At the r2SCAN+rVV10 level, interstitial chromium (Cr_i) in α-germanium monoselenide shows a distance from the Cr atom to its nearest neighbour, Ge (charge +2) of 2.48 Å, a distance from the Cr atom to its nearest neighbour, Se (charge +1) of 2.49 Å and a distance from the Cr atom to its nearest neighbour, Se (charge 0) of 2.39 Å.